First-principles data

Task: estimate the RPBE//rev-vdW-DF2 result for CHCHCHCHC* dissociation into CHCHCHC* and CH* on Pt(111).
Answer: activation barrier from the adsorbed reactant 1.20 eV

Task: estimate the HSE06 on r2SCAN geometries result for an O atom (neighbours Ga at 1.86 Å (which has 3 O), Zn at 1.96 Å (4 O), Zn at 2.09 Å (5 O), Zn at 2.10 Å (4 O); 3.26 Å from the defect) at an O vacancy with one H 3.4 Å away (charge 0; as H on metal; the missing O was bonded to 2 Ga and 1 Zn; the metals nearest to the vacant site are Ga at 1.3 Å, Ga at 2.0 Å, Zn at 2.6 Å, Zn at 3.1 Å and Zn at 3.4 Å) in amorphous multicomponent oxide with In, Ga and Zn cations in a mole ratio of 1:1:2 (remark: a learned potential made the glass; this form is never the stable one in HSE06).
Answer: net s spin on the atom (in its PAW sphere) 0.003 electrons and net p spin on the atom (in its PAW sphere) 0.057 electrons

Task: estimate the HSE06 ΔSCF on r2SCAN+rVV10 geometries result for a C atom (in C5H10O2; bonded to 3 H and C; one of 3 alike) of reacted tBuCOOH (turned into C6H13O2 (with CH3 from the slab, on Si)) on OSiMe3- and OH-terminated amorphous SiO<sub>2</sub> (2.1 and 2.1 per nm², respectively) (coverage 0.69 per nm²) (remark: not checked against measurements; one small patch, and a learned potential made the glass; the surface is metastable, as it has a lower form; other products may be lower).
Answer: core-level C 1s binding-energy shift (relative to C bonded to 3 H and C in gaseous tBuCOOH, a mean over 3 such atoms) -1.29 eV

Q: What does PBEsol give for diffusion of the interstitial C along the Σ3 (112)[1-10] symmetric tilt grain boundary in fluorite CoSi2 (remark: not checked against measurements; some host atoms leave their sites in the lowest form; the defect's lowest form includes an antisite, and might come apart)?
A: The segregation energy from the same defect in bulk CoSi2 (negative if bound) is -0.62 eV.

Task: estimate the HSE06 result for near-interface O vacancy in GeO<sub>2</sub>/Ge(001) (0.9 Å into the amorphous GeO2 from interface 2, at a site bonded to 2 Ge) (remark: one site in one model; this method missed its lab check).
Answer: isotropic Ge-73 hyperfine coupling of the atom with the most spin (charge state +1) -161.6 MHz

Task: estimate the PBE0-D3(BJ)//ωB97X-D3(BJ) result for the gas-phase dissociative electron attachment e⁻ + Sc(tBu)Cl2 → ScCl2⁻ + tBu (remark: not checked against measurements).
Answer: thermochemical threshold energy at 0 K 1.11 eV

Q: What does PBEsol ΔSCF on r2SCAN+rVV10 geometries give for an N atom (bonded to 2 C and Hf; one of 3 alike) of intact adsorbed Hf(NEtMe)4 on hydroxylated m-HfO<sub>2</sub>(-111) with 2.3 terminal OH, 2.3 bridging OH and 2.3 H<sub>2</sub>O per nm² (coverage 0.76 per nm²) (remark: not checked against measurements; at best metastable, as a reacted form is lower; a bond of the surface opens)?
A: The core-level N 1s binding-energy shift (relative to N bonded to 2 C and Hf in gaseous Hf(NEtMe)4) is -0.64 eV.

Task: estimate the HSE06 ΔSCF on r2SCAN+rVV10 geometries result for a surface In atom (bonded to 5 O, and to N of the adsorbate; 1.1 Å below the adsorbate-free surface's top heavy atom) beside the adsorbed product of the step O-Sn(NMe2)3* + H2O → O-Sn(NMe2)2(OH)* + HNMe2 (earlier: Sn(NMe2)4 binds at O-H and loses NMe2 as HNMe2) on hydroxylated (111) surface of bixbyite-type In<sub>2</sub>O<sub>3</sub> with a bridging OH coverage of 3.4 nm⁻² (coverage 0.56 per nm²) (remark: its lab check passed, but had no case like this; its calibration, in a metal, may not carry over; the product may have lower forms).
Answer: core-level In 3d5/2 binding energy (from the vacuum level of the adsorbate-free surface, calibrated to one measured line) 448.36 eV

Q: What does HISS give for O on C's site next to a vacancy of C in 4H-SiC (P63mc) (on the hexagonal site of C and the quasi-cubic site of C, net spin 1 μB at charge +1 and 0 μB at charge 0) (remark: such values missed their lab check)?
A: The vertical emission energy if radiative (electron capture at charge +1) is 1.05 eV, the vertical photoionization energy (electron release from charge 0) is 2.21 eV, the vertical emission energy if radiative (hole capture at charge 0) is 1.47 eV and the vertical photoionization energy (hole release from charge +1) is 2.63 eV.

Q: What does PW6B95-D3(BJ)//ωB97X-D3(BJ) give for the protonolysis reaction PtF<sub>6</sub> + HN(CH<sub>3</sub>)<sub>2</sub> → Pt(N(CH<sub>3</sub>)<sub>2</sub>)F<sub>5</sub> + HF in the gas phase (remark: the same calculation in ωB97M-V missed its lab check on transition metals' reaction enthalpies; spin-contaminated; a species has a lower, rearranged form; strong spin-orbit coupling is left out)?
A: The reaction enthalpy at 298 K is -318.5 kJ/mol.

Task: estimate the RPBE result for an adsorbed Nb monomer on clean NiSi(010) (Miller indices referred to the Pnma cell with shortest edge b) (remark: the same calculation in r2SCAN+rVV10 missed its lab check on metal adatoms; the thin slab distorts; the surface is metastable, as it has a lower form).
Answer: adsorption energy from the free atom (negative if bound) -6.165 eV

Task: estimate the r2SCAN on HSE06 geometries result for W on Hf's site next to a vacancy of O in HfZrO4 (Pc) (polar orthorhombic phase, Hf and Zr in alternate (001) planes, charge 0, spin 1, on the O site with 2 Hf and 2 Zr at a mean 2.19 Å, about C1 symmetry, nucleus: Zr with 6 O at 2.04 to 2.36 Å, 3.3 Å from the atom with the most spin) (remark: hardly checked against measurements for such a metal; the isotropic part is numerically unsure by about 3 MHz; the isotropic part lacks core polarization; in a test radical the isotropic part was over 25% off the all-electron value).
Answer: isotropic ⁹¹Zr hyperfine coupling a 6.64 MHz

Task: estimate the HSE06 result for gallium vacancy near the heterointerface of pseudomorphic Al<sub>0.25</sub>Ga<sub>0.75</sub>N grown on GaN(0001) (6.1 Å into the Al0.25Ga0.75N from interface 2, the N face, (000-1), of GaN against Al0.25Ga0.75N, at a site bonded to 4 N) (remark: one site in one model; one charge is only metastable; the defect moves or rebonds away from this site; includes a wider rearrangement of the stack; not converged with the cell's size; this method missed its lab check).
Answer: vertical level above valence band of GaN (charge +4 to +3) 0.70 eV, relaxation energy after the vertical transition (charge +4 to +3) 0.72 eV and mass-weighted displacement ΔQ between the charge states (+4/+3) 1.9 amu^½ Å

Task: estimate the dielectric-dependent range-separated hybrid r2SCAN result for N on Te's site beside N on Te's site in the same plane in free-standing monolayer 2H-MoTe2 (remark: such values missed their lab check).
Answer: transition level above valence band (+1/0) 0.18 eV, transition level below conduction band (+1/0) 1.72 eV, transition level relative to the vacuum level (+1/0) -5.22 eV, transition level above valence band (0/-1) 1.11 eV, transition level below conduction band (0/-1) 0.79 eV and transition level relative to the vacuum level (0/-1) -4.29 eV

Task: estimate the PBE0-D3(BJ)//ωB97X-D3(BJ) result for the product complex for the gas-phase ligand-exchange reaction Ga(C<sub>2</sub>H<sub>5</sub>)F<sub>2</sub> + Zn(C<sub>2</sub>H<sub>5</sub>)<sub>2</sub> → Ga(C<sub>2</sub>H<sub>5</sub>)<sub>2</sub>F + Zn(C<sub>2</sub>H<sub>5</sub>)F (singlet) (remark: not checked against measurements).
Answer: enthalpy at 298 K relative to the separated reactants -160.3 kJ/mol

Task: estimate the HSE06 result for Hf replacing Si near the interface of HfO<sub>2</sub> on Si(001) (2.7 Å into the Si from interface 2, the lower (001) face of Si against HfO2, at a site bonded to 4 Si) (remark: one site in one model; this method missed its lab check).
Answer: isotropic Si-29 hyperfine coupling of the atom with the most spin (charge state +1) -69.5 MHz

Task: estimate the HSE06 on r2SCAN+rVV10 geometries result for polar orthorhombic (Pca21) HfO2 with Ti on 6.25% of the cation sites ((001) film at +2% biaxial strain, one quasi-random Hf30Ti2O64 cell, uniform polarization reversal with oxygen crossing the cation planes, through Pbcm) (remark: not checked against measurements).
Answer: switching barrier 205.8 meV per formula unit

Task: estimate the r2SCAN molecular dynamics result for one impact of a neutral 25 eV Cl atom on bare Si(100) p(2x2) slab with tilted dimers (incident along the normal, on a line that passes 1.79 Å from Si at the top and 0.84 Å from Si 1.4 Å below the top, slab at 0 K) (remark: one trajectory, not a mean).
Answer: kinetic energy of the atoms that stay (at the run's end, after 418 fs) 8.48 eV, gain in potential energy (at the run's end, after 418 fs) 10.11 eV and energy carried off by the damping that stands for the surrounding solid (at the run's end, after 418 fs) 6.27 eV

Task: estimate the optB88-vdW//rev-vdW-DF2 result for Si<sub>2</sub>H<sub>6</sub>/IrSi(011) (b < a < c setting, Si-terminated) with 7.6 Si/nm² preadsorbed (1.57 nm² cell) (remark: the same calculation in rev-vdW-DF2 missed its lab check on clean surfaces; an adsorbed state may be short-lived; it may split as it lands; it binds differently on the clean surface).
Answer: change in adsorption energy from the clean surface (positive if weaker) -0.04 eV

Task: estimate the HSE06 result for Y replacing Ge (Y<sub>Ge</sub>) in hexagonal GeO<sub>2</sub> (charge +2, spin 3/2, about C1 symmetry, nucleus: Ge with 4 O at 1.74 to 1.79 Å, 1.79 Å from the atom with the most spin) (remark: a lower, rearranged state exists; a state with opposed spins is lower; the ground state is unsure; the isotropic part lacks core polarization).
Answer: principal ⁷³Ge hyperfine value (smallest in size) 8.33 MHz, principal ⁷³Ge hyperfine value (middle in size) 8.48 MHz and principal ⁷³Ge hyperfine value (largest in size) 8.86 MHz

Q: What does HSE06 give for the S–Li complex (S<sub>O</sub>–Li<sub>Ga</sub>) in β-Ga<sub>2</sub>O<sub>3</sub> (C2/m) (charge -1, spin 1/2, on the Ga site with 4 O at a mean 1.84 Å and the O site with 3 Ga at a mean 1.91 Å, about Cs symmetry, nucleus: Ga with 4 O at 1.83 to 1.87 Å, 3.29 Å from the atom with the most spin, mean of 2 alike) (remark: this charge is never the stable one)?
A: The quadrupole coupling eQVzz/h of ⁶⁹Ga is 17.5 MHz, the field-gradient asymmetry η is 0.50, the net spin on the atom (in its Voronoi cell) is 0.002 electrons, the net s spin on the atom (in its PAW sphere) is -0.001 electrons and the net p spin on the atom (in its PAW sphere) is -0.001 electrons.

Task: estimate the PBEsol on r2SCAN geometries result for Ag solute in V<sub>2</sub>N (P-31m) (rich limits set by the pure elements or spontaneous vacancies, ignoring other compounds) (remark: the same calculation in r2SCAN missed its lab check).
Answer: equilibrium activation energy of diffusion by V vacancies, from its most stable site (V-rich) 5.30 eV and equilibrium activation energy of diffusion by V vacancies, from its most stable site (N-rich) 3.61 eV

Task: estimate the r²SCAN result for an Mg atom inserted into amorphous Si<sub>4</sub>O<sub>5</sub>N<sub>2</sub> (charge 0, mean over cells) (remark: not checked against measurements; a learned potential made the glass; a lower path may be missing).
Answer: barrier to migrate 10 Å from its lowest site 2.53 eV

Task: estimate the r²SCAN result for Cu replacing Al (Cu<sub>Al</sub>) in ordered Ga<sub>0.25</sub>Al<sub>0.75</sub>P (P-43m) (an ordered alloy).
Answer: Bader charge of the Cu atom (defect charge +1) 0.40 e and Bader charge of the Cu atom (defect charge -2) 0.27 e